DFT-r2SCAN predicts that PdPt2AsTe (P21/m) has a ρ_calc of 12.01 g/cm^3, an avg. NN distance rNN of 2.455 Å, an a-axis lattice constant of 6.441 Å, a b of 3.814 Å, a c lattice constant of 7.873 Å and a conventional unit cell angle β of 90.66 °. DFT-HSE06 predicts that PbGe3Te4 (R3m) (under 1 GPa) has an atomic volume of 29.5 Å³ per atom. SevenNet-l3i5 (machine-learned potential) predicts that W3ReO12 (I4mm) (remark: doubtful) has a G_VRH of 114.7 GPa, a modulus of elasticity (Hill average) of 295.1 GPa, an elastic stiffness coefficient c11 of 601.9 GPa, an elastic stiffness coefficient c12 of 43.73 GPa, an elastic stiffness coefficient c13 of 44.24 GPa and an elastic stiffness coefficient c33 of 599.7 GPa. rVV10 gives TaW2Se4Te2 (P3m1) an E_f of -0.32 eV atom⁻¹. HSE06+D3(BJ) predicts that TiSnTaS6 (P3m1) (+1% strain along [11-20], no Poisson relaxation) has a calculated bandgap energy of 0.00 eV. DFT-PBEsol gives Np2Te5 (P42/nmc) (+1.5% strain applied along the [110] axis) (remark: doubtful: the k-mesh, or the interpolation on it, may be too coarse) a largest atomic spin magnetic moment of 3.442 Bohr magnetons. DFT (LDA) gives CPb3 (Pmmn) a density of states within about 0.2 eV of the Fermi energy of 0.448 states/eV per atom. MACE-MPA-0 (machine-learned potential) predicts that Ag2CdSiSSe3 (Cm) (remark: without LO-TO splitting) has a highest phonon wavenumber at q = 0 (without LO–TO splitting) of 428 cm-1.